Simulation summary

clean Rh(111), N atom (bonded to 2 C and Hf, and to Rh of the surface; one of 3 alike) of intact adsorbed HfCp(NMe2)3, coverage 1.01 per nm²
functional: RPBE ΔSCF on r2SCAN+rVV10 geometries
remark: not checked against measurements
N 1s core-level shift relative to N bonded to 2 C and Hf in gas-phase HfCp(NMe2)3, with the work function of the adsorbate-free surface added: 1.12 eV

6R-CaSi2 (R-3m), r2SCAN structure
functional: GGA-PBEsol
ballistic conductance per unit area across the (0001) plane: 0.117 ×10¹⁵ S/m²
ballistic conductance per unit area across the (10-10) plane: 0.206 ×10¹⁵ S/m²
ballistic conductance per unit area across the (11-20) plane: 0.205 ×10¹⁵ S/m²
ballistic conductance per unit area across the (10-11) plane: 0.208 ×10¹⁵ S/m²

freestanding (101)-oriented HfO2 thin film 8 cation layers thick, cut from the ferroelectric orthorhombic Pca2_1 phase, polar axis c, in-plane lattice relaxed, with areas as cut, bare, faces named by its polarization as cut
functional: HSE06 on r2SCAN+rVV10 geometries
remark: not checked against measurements
energy of the parent bulk crystal relative to the bulk monoclinic (P21/c) phase: 72.4 meV per cation

SiCl2CH3(a) → CH3(a) + SiCl2(a) at the Si-terminated TaSi2(10-12) surface
functional: harmonic transition-state theory on RPBE//rev-vdW-DF2
200 °C forward rate constant, log10(k/s⁻¹): 3.9
300 °C forward rate constant, log10(k/s⁻¹): 5.4
400 °C forward rate constant, log10(k/s⁻¹): 6.4
base-10 logarithm of the per-site reverse rate constant in s⁻¹ at 300 °C and unit coverages: 6.7

dissociative ionization of gas-phase POCl by electron impact to give PCl⁺ + O + 2e⁻
functional: CCSD(T)//ωB97X-D3(BJ)
remark: not checked against measurements
thermochemical onset at 0 K: 15.67 eV

methylated silica glass (SiCOH) with three Si atoms for every two methyl groups (simulation cell Si27C18O45H54), reaction Si-O + HF → Si-F + H-O of one molecule with one Si-O bond, at one 1.64 Å bond picked for a low transition state, with the attacked Si bonded to 3 O and 1 C, and the leaving O to 2 Si at an angle of 127° to the bond
functional: r2SCAN+rVV10
remark: this method missed its lab check on reaction energies; the glass is a bond-switching model
reaction free energy ΔG (T = 25 °C, p = 1 bar for each gas): -0.12 eV
reaction free energy ΔG (T = 400 °C, p = 1 bar for each gas): 0.42 eV
reaction free energy ΔG (T = 900 °C, p = 1 bar for each gas): 1.12 eV

amorphous Al2O3 with 7.2 OH per nm², reaction MoF6 → MoF5* + F* at a full inhibitor layer of butylphosphonic acid (bound by BuPO3H2 + OH* → PC4H10O3* + H2O; 5.4 per nm²), 1.11 nm² cell
functional: HSE06-D3(BJ)//r2SCAN+rVV10
remark: not checked against measurements; from a constrained structure, not a true saddle; one patch of a glass that a learned potential made; the reference layer relaxed to a lower form; the slab has a lower form
transition-state energy relative to the separated reactants: 5.62 eV
activation barrier from the adsorbed state: 5.99 eV
change in transition-state energy due to the inhibitor (inhibited − uninhibited, most favorable site on each): 7.49 eV

an isolated pair of neutral Na and Se atoms, lowest electronic state found, classical scattering by the repulsive part of the potential, by centre-of-mass energy
functional: scalar-relativistic CCSD(T)
remark: not checked against measurements
momentum-transport cross section for collisions at 100 eV: 2.96 Å²
momentum-transport cross section for collisions at 300 eV: 1.74 Å²
momentum-transport cross section for collisions at 1000 eV: 0.859 Å²
momentum-transport cross section for collisions at 3000 eV: 0.390 Å²